Computed values

Crystal & Symmetry & Case & Method & Remark & Result \\
\hline
cubic carbon (C) & Fd$\bar{3}$m & N-As pair (N$_{C}$–As$_{C}$), charge +1, Cs symmetry, atom: the defect's N, with 2 C and 1 As as neighbours & DFT-r2SCAN & - & highest single-atom vibrational wavenumber with all other atoms frozen 1065 cm^-1; middle principal Einstein frequency of the atom with the rest of the lattice held fixed 954 cm^-1; Einstein wavenumber along the softest principal axis (all other atoms fixed) 685 cm^-1 \\
β-Ga2O3 & C2/m & C on O's site next to Si on Ga's site, charge -1, at a 4-fold site of O and a 4-fold site of Ga, Cs symmetry, atom: the defect's C, with 1 Si and 3 Ga as neighbours & DFT-r2SCAN & - & highest single-atom vibrational wavenumber with all other atoms frozen 930 cm^-1; middle principal Einstein frequency of the atom with the rest of the lattice held fixed 688 cm^-1; Einstein wavenumber along the softest principal axis (all other atoms fixed) 625 cm^-1 \\
zinc blende Si$_{0.5}$Ge$_{0.5}$ & F$\bar{4}$3m & O-O pair (O$_{i}$–O$_{i}$), an ordered alloy, charge 0, Cs symmetry, atom: one of the defect's two O, with 1 Si and 1 Ge as neighbours & DFT-r2SCAN & - & highest single-atom vibrational wavenumber with all other atoms frozen 868 cm^-1; middle principal Einstein frequency of the atom with the rest of the lattice held fixed 422 cm^-1; Einstein wavenumber along the softest principal axis (all other atoms fixed) 186 cm^-1 \\
wurtzite GaN & P63mc & Mg on Ga's site next to Mn on Ga's site, charge -1, Cs symmetry, atom: the defect's Mg, with 4 N as neighbours & DFT-r2SCAN & - & highest single-atom vibrational wavenumber with all other atoms frozen 405 cm^-1; middle principal Einstein frequency of the atom with the rest of the lattice held fixed 385 cm^-1; Einstein wavenumber along the softest principal axis (all other atoms fixed) 369 cm^-1 \\
wurtzite zinc monoxide & P6$_{3}$mc & Li-Na pair (Li$_{i}$–Na$_{Zn}$), charge 0, Cs symmetry, atom: the defect's Li, with 3 O, 1 Na and 5 Zn as neighbours & DFT-r2SCAN & the structure may be metastable in r2SCAN & highest single-atom vibrational wavenumber with all other atoms frozen 595 cm^-1; middle principal Einstein frequency of the atom with the rest of the lattice held fixed 481 cm^-1; Einstein wavenumber along the softest principal axis (all other atoms fixed) 380 cm^-1 \\
ordered Hf$_{0.5}$Zr$_{0.5}$O$_{2}$ & Pc & vacancy-Si pair (V$_{O}$–Si$_{Hf}$), polar orthorhombic phase, Hf and Zr in alternate (001) planes, charge -1, at a 3-fold site of O, C1 symmetry, atom: the defect's Si, with 2 O as neighbours & HSE06 at r2SCAN's lattice & - & highest single-atom vibrational wavenumber with all other atoms frozen 448 cm^-1 \\
cubic zinc monoselenide & - & H-Li pair (H$_{i}$–Li$_{Zn}$), charge 0, C3v symmetry, atom: the defect's Li, with 1 H and 3 Se as neighbours & DFT-r2SCAN & the cell may be too small & highest single-atom vibrational wavenumber with all other atoms frozen 445 cm^-1; middle principal Einstein frequency of the atom with the rest of the lattice held fixed 444 cm^-1; Einstein wavenumber along the softest principal axis (all other atoms fixed) 148 cm^-1 \\
α-aluminum(III) oxide & R$\bar{3}$c & Zn-C pair (Zn$_{Al}$–C$_{O}$), charge +2, C1 symmetry, atom: the defect's C, with 2 O, 1 Zn and 1 Al as neighbours & DFT-r2SCAN & - & highest single-atom vibrational wavenumber with all other atoms frozen 873 cm^-1; middle principal Einstein frequency of the atom with the rest of the lattice held fixed 753 cm^-1; Einstein wavenumber along the softest principal axis (all other atoms fixed) 563 cm^-1 \\
sinoite (disilicon dinitride oxide) & - & vacancy-F pair (V$_{Si}$–F$_{O}$), charge -2, C1 symmetry, atom: the defect's F, with 1 Si as neighbours & RPBE at r2SCAN's lattice & - & highest single-atom vibrational wavenumber with all other atoms frozen 690 cm^-1 \\
zinc blende ZnTe & - & Cl replacing Te, charge +1, C3v symmetry, atom: the defect's Cl, with 3 Zn as neighbours & HSE06 at r2SCAN's lattice & - & Einstein frequency along the stiffest axis (all other atoms fixed, 64-site supercell, single k-point) 129 cm^-1 \\
monoclinic zirconium(IV) oxide & - & N-C pair (N$_{O}$–C$_{O}$), charge +1, at a 3-fold site of O, C1 symmetry, atom: the defect's N, with 1 C and 3 Zr as neighbours & DFT-r2SCAN & - & highest single-atom vibrational wavenumber with all other atoms frozen 1023 cm^-1; middle principal Einstein frequency of the atom with the rest of the lattice held fixed 537 cm^-1; Einstein wavenumber along the softest principal axis (all other atoms fixed) 380 cm^-1 \\
elemental silicon-I & - & Li-Pt pair (Li$_{i}$–Pt$_{Si}$), charge +1, C3v symmetry, atom: the defect's Li, with 9 Si and 1 Pt as neighbours & RPBE at r2SCAN's lattice & the ground state's spin is unsure & Einstein frequency along the stiffest axis (all other atoms fixed, 64-site supercell, single k-point) 427 cm^-1 \\
ZB indium monophosphide & - & H-O pair (H$_{i}$–O$_{P}$), charge +2, Cs symmetry, atom: the defect's H, with 1 O as neighbours & DFT-r2SCAN & the structure may be metastable in r2SCAN & highest single-atom vibrational wavenumber with all other atoms frozen 3508 cm^-1; middle principal Einstein frequency of the atom with the rest of the lattice held fixed 907 cm^-1; Einstein wavenumber along the softest principal axis (all other atoms fixed) 599 cm^-1 \\
wurtzite aluminium nitride & P6$_{3}$mc & S-Be pair (S$_{N}$–Be$_{Al}$), charge +1, Cs symmetry, atom: the defect's Be, with 2 N and 1 S as neighbours & DFT-r2SCAN & - & highest single-atom vibrational wavenumber with all other atoms frozen 804 cm^-1; middle principal Einstein frequency of the atom with the rest of the lattice held fixed 638 cm^-1; Einstein wavenumber along the softest principal axis (all other atoms fixed) 382 cm^-1 \\
wurtzite BeO & P63mc & B on Be's site next to B on Be's site, charge 0, C1 symmetry, atom: the defect's B with the longer distance to its nearest O, with 3 O and 1 B as neighbours & DFT-r2SCAN & - & highest single-atom vibrational wavenumber with all other atoms frozen 929 cm^-1; middle principal Einstein frequency of the atom with the rest of the lattice held fixed 785 cm^-1; Einstein wavenumber along the softest principal axis (all other atoms fixed) 628 cm^-1 \\
diamond-cubic germanium & Fd$\bar{3}$m & S substitutional, at the measured lattice, charge 0, C3v symmetry, atom: the defect's S, with 3 Ge as neighbours & DFT-r2SCAN & the structure may be metastable in r2SCAN; may depend on the cell's size and k-points & highest single-atom vibrational wavenumber with all other atoms frozen 268 cm^-1; middle principal Einstein frequency of the atom with the rest of the lattice held fixed 267 cm^-1; Einstein wavenumber along the softest principal axis (all other atoms fixed) 100 cm^-1 \\